First-principles data

formula & space group & method & L* & colour parameter a* & yellowness (b*) & CIELAB chroma C* \\
\hline
Ga2MnNb & P4/mmm & r²SCAN & 77 & 2 & 6 & 7 \\
Sn3P4 & R-3m & r2SCAN+rVV10 & 74 & -2 & 0.00 & 2 \\
GaFe6Ti & P4/mmm & r²SCAN & 79 & 2 & 0.00 & 2 \\
InNb2Hf & P4/mmm & r²SCAN & 80 & 0.00 & -1 & 1 \\